formula; space group; method; remark; result
IrRh; P4/mmm; DFT-LDA; -; "density of states within about 0.4 eV of the Fermi level 1.113 states/eV per atom; shear modulus (Hill average) 216.3 GPa; Young's modulus (Hill average) 541.8 GPa; highest zone-centre vibration of the computed cell 234.2 cm⁻¹; Poisson's ratio (Hill average) 0.252; longitudinal speed of sound in a polycrystal 6.009 km/s"
Ni3Sn-type Mg0.75Cd0.25; -; WC; doubtful: the k-mesh, or the interpolation on it, may be too coarse; density of states within about 0.4 eV of the Fermi level 0.323 states/eV per atom
LiAg; P4/mmm; DFT (PBEsol); -; "density of states within about 0.4 eV of the Fermi level 0.265 states/eV per atom; highest zone-centre vibration of the computed cell 365.0 cm⁻¹"
Al2AsN; P-4m2; LAK; -; density of states within about 0.4 eV of the Fermi level 0.148 states/eV per atom
ordered Hf0.75Ti0.25H2; I4/mmm; DFT-LDA; -; "density of states within about 0.4 eV of the Fermi level 0.262 states/eV per atom; energy of mixing from TiH2 and HfH2 in the I4/mmm structure 6.191 meV/atom"
orthorhombic OsB2; -; DFT (PBEsol); -; "density of states within about 0.4 eV of the Fermi level 0.221 states/eV per atom; Drude plasma energy (mean over directions) 4.561 eV; resistivity times mean free path, ρλ (mean over directions) 15.20 10⁻¹⁶ Ω m²"
ZnTe; P63/mmc; DFT-LDA; -; "density of states within about 0.4 eV of the Fermi level 0.312 states/eV per atom; energy relative to the wurtzite structure 249.4 meV/atom"
VCr; Pm-3m; SCAN; -; density of states within about 0.4 eV of the Fermi level 0.883 states/eV per atom
rutile WO2; P42/mnm; LAK; -; density of states within about 0.4 eV of the Fermi level 0.278 states/eV per atom
LiLa3; Pm-3m; DFT (PBEsol); -; "density of states within about 0.4 eV of the Fermi level 1.456 states/eV per atom; shear modulus (Hill average) 10.30 GPa; Young's modulus (Hill average) 27.51 GPa; highest zone-centre vibration of the computed cell 258.7 cm⁻¹; Poisson's ratio (Hill average) 0.335; longitudinal speed of sound in a polycrystal 2.715 km/s"
Mg3PbS4; Pm-3m; DFT (PBE); -; density of states within about 0.4 eV of the Fermi level 0.032 states/eV per atom
ScNi2Si2; Fmmm; r2SCAN meta-GGA; -; density of states within about 0.4 eV of the Fermi level 0.618 states/eV per atom
ordered Sn0.375Ge0.625; P-43m; DFT (PBEsol); -; "density of states within about 0.4 eV of the Fermi level 0.076 states/eV per atom; shear modulus (Hill average) 33.57 GPa; Young's modulus (Hill average) 83.75 GPa; highest zone-centre vibration of the computed cell 242.4 cm⁻¹; energy of mixing from Ge and Sn in the Fd-3m structure 41.26 meV/atom; Poisson's ratio (Hill average) 0.247"
Ir3Pt; Pm-3m; DFT (PBEsol); -; "density of states within about 0.4 eV of the Fermi level 1.213 states/eV per atom; shear modulus (Hill average) 191.1 GPa; Young's modulus (Hill average) 487.5 GPa; highest zone-centre vibration of the computed cell 196.7 cm⁻¹; energy of mixing from Pt and Ir in the Fm-3m structure 91.28 meV/atom; Poisson's ratio (Hill average) 0.276"
cubic TiC; -; DFT-LDA; -; density of states within about 0.4 eV of the Fermi level 0.158 states/eV per atom
Al2PN; P-4m2; DFT (PBEsol); -; "density of states within about 0.4 eV of the Fermi level 0.146 states/eV per atom; shear modulus (Hill average) 59.73 GPa; Young's modulus (Hill average) 154.5 GPa; highest zone-centre vibration of the computed cell 531.6 cm⁻¹; energy of mixing from AlP and AlN in the F-43m structure 274.0 meV/atom; Poisson's ratio (Hill average) 0.293"